DFT results

vanadium manganese germanide VMn$_{6}$Ge [P4/mmm, no. 123]; DFT (r2SCAN); interband ε2 (3 eV) 13; interband ε2 (5 eV) 11
Sc8OSe4S3 [R-3m]; DFT (r2SCAN); interband ε2 (0.5 eV) 76; interband ε2 (0.75 eV) 27; interband ε2 (1 eV) 20; interband ε2 (1.25 eV) 16; interband ε2 (1.5 eV) 15; interband ε2 (2 eV) 9.9
zirconium carbide Zr$_{3}$C [R$\bar{3}$m, no. 166]; DFT (r2SCAN); interband ε2 (0.5 eV) 75; interband ε2 (0.75 eV) 47; interband ε2 (1 eV) 27; interband ε2 (1.25 eV) 23; interband ε2 (1.5 eV) 16; interband ε2 (2 eV) 8.8
La$_{2}$CuAu intermetallic [Pmc2$_{1}$, no. 26]; DFT (r2SCAN); interband ε2 (3 eV) 7.0; interband ε2 (5 eV) 5.5
Pr$_{3}$Cu$_{4}$Sn$_{4}$ intermetallic [Immm, no. 71]; DFT (r2SCAN); interband ε2 (3 eV) 16; interband ε2 (5 eV) 9.0
BaPdPtIn2 [P4/nmm]; DFT (r2SCAN); interband ε2 (0.5 eV) 60; interband ε2 (0.75 eV) 38; interband ε2 (1 eV) 33; interband ε2 (1.25 eV) 25; interband ε2 (1.5 eV) 21; interband ε2 (2 eV) 13
GdIn3 [Pm-3m]; DFT (r2SCAN); interband ε2 (0.5 eV) 84; interband ε2 (0.75 eV) 29; interband ε2 (1 eV) 38; interband ε2 (1.25 eV) 44; interband ε2 (1.5 eV) 37; interband ε2 (2 eV) 23
Ca2MgIr3Ge4 [P-4m2]; DFT (r2SCAN); interband ε2 (0.5 eV) 79; interband ε2 (0.75 eV) 62; interband ε2 (1 eV) 40; interband ε2 (1.25 eV) 29; interband ε2 (1.5 eV) 20; interband ε2 (2 eV) 8.8
rubidium silver bromide Rb$_{3}$Ag$_{2}$Br$_{7}$ [I4/mmm, no. 139]; r2SCAN+rVV10; interband ε2 (3 eV) 0.12; interband ε2 (5 eV) 0.72
B2 PdIn; DFT (r2SCAN); interband ε2 (3 eV) 8.7; interband ε2 (5 eV) 6.8
titanium niobium nitride Ti$_{2}$NbN$_{3}$ [Immm, no. 71]; DFT (r2SCAN); interband ε2 (3 eV) 2.3; interband ε2 (5 eV) 5.5
PdCu$_{4}$Ag intermetallic [F$\bar{4}$3m, no. 216]; DFT (r2SCAN); interband ε2 (3 eV) 9.7; interband ε2 (5 eV) 3.4
YMgRh$_{4}$In$_{2}$ intermetallic [P4/mmm, no. 123]; DFT (r2SCAN); interband ε2 (3 eV) 12; interband ε2 (5 eV) 6.4
LaYMg2Ag4 [R-3m]; DFT (r2SCAN); interband ε2 (3 eV) 6.9; interband ε2 (5 eV) 6.8
rhodium antimonide Rh$_{3}$Sb [Pm$\bar{3}$m, no. 221]; DFT (r2SCAN); interband ε2 (3 eV) 19; interband ε2 (5 eV) 9.7
manganese palladium germanide MnPd$_{6}$Ge [P4/mmm, no. 123]; DFT (r2SCAN); interband ε2 (0.5 eV) 68; interband ε2 (0.75 eV) 52; interband ε2 (1 eV) 38; interband ε2 (1.25 eV) 30; interband ε2 (1.5 eV) 27; interband ε2 (2 eV) 26
Ba$_{2}$Pt$_{6}$SiP [R$\bar{3}$m, no. 166]; DFT (r2SCAN); interband ε2 (0.5 eV) 55; interband ε2 (0.75 eV) 41; interband ε2 (1 eV) 24; interband ε2 (1.25 eV) 14; interband ε2 (1.5 eV) 13; interband ε2 (2 eV) 16
YScIn intermetallic [I4mm, no. 107]; DFT (r2SCAN); interband ε2 (0.5 eV) 19; interband ε2 (0.75 eV) 44; interband ε2 (1 eV) 28; interband ε2 (1.25 eV) 29; interband ε2 (1.5 eV) 22; interband ε2 (2 eV) 16
SrIn3Ga2 [Immm]; DFT (r2SCAN); interband ε2 (0.5 eV) 106; interband ε2 (0.75 eV) 66; interband ε2 (1 eV) 48; interband ε2 (1.25 eV) 34; interband ε2 (1.5 eV) 27; interband ε2 (2 eV) 29
ScNi$_{2}$Zn$_{2}$ intermetallic [C2/m, no. 12]; DFT (r2SCAN); interband ε2 (3 eV) 15; interband ε2 (5 eV) 6.9
Mg$_{8}$Pd$_{2}$In intermetallic [C2/m, no. 12]; DFT (r2SCAN); interband ε2 (3 eV) 3.7; interband ε2 (5 eV) 2.1
SrCa3Pd [Pmn21]; r2SCAN+rVV10; interband ε2 (0.5 eV) 85; interband ε2 (0.75 eV) 56; interband ε2 (1 eV) 31; interband ε2 (1.25 eV) 18; interband ε2 (1.5 eV) 11; interband ε2 (2 eV) 4.7
La4SnSbSe2 [P2/m]; r2SCAN+rVV10; interband ε2 (3 eV) 8.0; interband ε2 (5 eV) 7.8
Ca4Ag3In [Pmm2]; DFT (r2SCAN); interband ε2 (0.5 eV) 88; interband ε2 (0.75 eV) 47; interband ε2 (1 eV) 25; interband ε2 (1.25 eV) 19; interband ε2 (1.5 eV) 17; interband ε2 (2 eV) 8.9
RhIr$_{3}$Ga$_{4}$ intermetallic [P4/mmm, no. 123]; DFT (r2SCAN); interband ε2 (3 eV) 13; interband ε2 (5 eV) 6.1
Sr$_{2}$PtGa$_{2}$ intermetallic [C2/m, no. 12]; DFT (r2SCAN); interband ε2 (0.5 eV) 71; interband ε2 (0.75 eV) 45; interband ε2 (1 eV) 29; interband ε2 (1.25 eV) 21; interband ε2 (1.5 eV) 15; interband ε2 (2 eV) 13
SrCa$_{3}$Rh intermetallic [Pm$\bar{3}$m, no. 221]; DFT (r2SCAN); interband ε2 (3 eV) 5.4; interband ε2 (5 eV) 1.9
ruthenium silicide Ru$_{2}$Si [I4/mmm, no. 139]; DFT (r2SCAN); interband ε2 (0.5 eV) 54; interband ε2 (0.75 eV) 34; interband ε2 (1 eV) 26; interband ε2 (1.25 eV) 23; interband ε2 (1.5 eV) 27; interband ε2 (2 eV) 28
yttrium silicide YSi$_{3}$ [Cmcm, no. 63]; DFT (r2SCAN); interband ε2 (0.5 eV) 51; interband ε2 (0.75 eV) 40; interband ε2 (1 eV) 28; interband ε2 (1.25 eV) 26; interband ε2 (1.5 eV) 27; interband ε2 (2 eV) 21
rock-salt EuSe; r2SCAN+rVV10; interband ε2 (0.5 eV) 12; interband ε2 (0.75 eV) 11; interband ε2 (1 eV) 6.8; interband ε2 (1.25 eV) 4.8; interband ε2 (1.5 eV) 3.7; interband ε2 (2 eV) 2.1
Ti$_{3}$Fe$_{2}$Sn$_{3}$ intermetallic [P$\bar{6}$2m, no. 189]; DFT (r2SCAN); interband ε2 (0.5 eV) 60; interband ε2 (0.75 eV) 66; interband ε2 (1 eV) 47; interband ε2 (1.25 eV) 39; interband ε2 (1.5 eV) 32; interband ε2 (2 eV) 20
vanadium chromium boride V$_{3}$Cr$_{3}$B$_{4}$ [Amm2, no. 38]; DFT (r2SCAN); interband ε2 (3 eV) 21; interband ε2 (5 eV) 14